Simulation summary

Q: What does r2SCAN + SOC give for orthorhombic ZnSrBaAs2 [Cmc2_1] (remark: The undoped crystal's own electrons and holes change the coefficient by 10 μV/K or more up to 10¹⁸ per cm³ at 900 K, and the second set's often at heavier doping and lower temperature too. Those values hang on the gap, and on giving electrons and holes the same relaxation time. r2SCAN usually makes a gap too narrow. HSE06 gives these bands a gap of 1.08 eV)?
A: The intrinsic S at T = 600 K (DOS scattering model) is -257 μV K⁻¹ and the intrinsic S at T = 900 K (DOS scattering model) is -233 μV K⁻¹.

Task: estimate the HSE06 + SOC result for trigonal Ge3TeSe2 [P3m1].
Answer: intrinsic S at T = 300 K (DOS scattering model) -471 μV K⁻¹, intrinsic S at T = 600 K (DOS scattering model) -268 μV K⁻¹ and intrinsic S at T = 900 K (DOS scattering model) -181 μV K⁻¹

Task: estimate the HSE06 + SOC result for monoclinic Ca3Si2P4 [P2_1/c].
Answer: intrinsic S at T = 900 K (DOS scattering model) 109 μV K⁻¹

Task: estimate the HSE06 + SOC result for orthorhombic MgCaBaAs2 [Cmc2_1].
Answer: intrinsic S at T = 600 K (DOS scattering model) -325 μV K⁻¹ and intrinsic S at T = 900 K (DOS scattering model) -286 μV K⁻¹

Task: estimate the r2SCAN + SOC result for monoclinic Cu2B2Se3S [C2].
Answer: intrinsic S at T = 900 K (DOS scattering model) -504 μV K⁻¹

Q: What does HSE06 + SOC give for monoclinic In3BiS4 [Cc]?
A: The intrinsic S at T = 600 K (DOS scattering model) is -889 μV K⁻¹ and the intrinsic S at T = 900 K (DOS scattering model) is -590 μV K⁻¹.

Q: What does HSE06 + SOC give for monoclinic Be2Ge2As3P [C2]?
A: The intrinsic S at T = 600 K (DOS scattering model) is 194 μV K⁻¹ and the intrinsic S at T = 900 K (DOS scattering model) is 93 μV K⁻¹.

Q: What does DFT-HSE06 give for beta′-As2Te3 [P21/m]?
A: The intrinsic S at T = 300 K (DOS scattering model) is -939 μV K⁻¹, the intrinsic S at T = 600 K (DOS scattering model) is -443 μV K⁻¹ and the intrinsic S at T = 900 K (DOS scattering model) is -263 μV K⁻¹.